Calculated properties

ZrB12 on SiGe(110)
functional: r2SCAN with HSE06 band edges
remark: this method failed its lab check
electron barrier: 0.71 eV
hole barrier: 0.32 eV

YSn3 on InGaP2(110)
functional: r2SCAN with HSE06 band edges
remark: this method failed its lab check
electron barrier: 0.82 eV
hole barrier: 0.91 eV

Ru2Si on top of In2AsP(110)
functional: r2SCAN with HSE06 band edges
remark: this method failed a lab check: a barrier's change between two contacts on one III–V crystal; this method failed a lab check: a barrier's change between two nitrides or other such compounds on Si or Ge
electron barrier: -0.16 eV
hole barrier: 0.91 eV

Pd13Te3(100) (Fd-3m)/KO(010) (Cmce) stack
functional: r2SCAN+rVV10 with HSE06 band edges
remark: this method failed a lab check: a barrier's change between two metals on one substrate
electron barrier: 2.68 eV
hole barrier: 1.56 eV

Sn on top of InAlP2(110)
functional: r2SCAN with HSE06 band edges
remark: this method failed a lab check: a barrier's change between two contacts on one III–V crystal; this method failed a lab check: a barrier's change between two nitrides or other such compounds on Si or Ge
electron barrier: 1.10 eV
hole barrier: 1.13 eV

ScAs on top of diamond(111)
functional: r2SCAN with HSE06 band edges
remark: this method failed its lab check
electron barrier: 3.88 eV
hole barrier: 1.41 eV

Cu2Sb on Si(001)
functional: r2SCAN with HSE06 band edges
remark: this method failed its lab check
electron barrier: 0.43 eV
hole barrier: 0.69 eV

monolayer InSe on As(0001)
functional: r2SCAN+rVV10 with HSE06 band edges
remark: this method failed a lab check: a barrier's change between two contacts, against spectra
electron barrier: 0.562 eV
hole barrier: 1.85 eV

Sr3SnO(111) (Pm-3m)/CaMg2Sb2(0001) (P-3m1) stack
functional: r2SCAN+rVV10 with HSE06 band edges
remark: this method failed a lab check: a barrier's change between two metals on one substrate
electron barrier: 0.24 eV
hole barrier: 0.93 eV

NbIr(110) (P4/mmm)/CaTe(100) (Fm-3m) stack
functional: r2SCAN+rVV10 with HSE06 band edges
remark: this method failed a lab check: a barrier's change between two metals on one substrate
electron barrier: 0.43 eV
hole barrier: 1.59 eV

Pt2Si on top of O-terminated diamond(100)
functional: r2SCAN with HSE06 band edges
remark: this method failed its lab check
electron barrier: 3.60 eV
hole barrier: 1.70 eV

Zr(0001) (P63/mmc)/Ba5Nb4O15(0001) (P-3m1) stack
functional: r2SCAN+rVV10 with HSE06 band edges
remark: this method failed a lab check: a barrier's change between two metals on one substrate
electron barrier: 0.48 eV
hole barrier: 3.62 eV

Pb(111) on Al2O3(11−20) (corundum structure)
functional: r2SCAN+rVV10 with HSE06 band edges
electron barrier: 2.63 eV

YIr2 on top of H-terminated diamond(100)
functional: r2SCAN with HSE06 band edges
remark: this method failed its lab check
electron barrier: 3.53 eV
hole barrier: 1.76 eV

LaB6 on top of AlSb(110)
functional: r2SCAN with HSE06 band edges
remark: this method failed its lab check
electron barrier: 1.02 eV
hole barrier: 0.55 eV

monolayer SnS2 on TiN(110)
functional: r2SCAN+rVV10 with HSE06 band edges
remark: the sheet didn't stay whole; this method failed a lab check: a barrier's change between two contacts, against spectra
electron barrier: 0.407 eV
hole barrier: 2.056 eV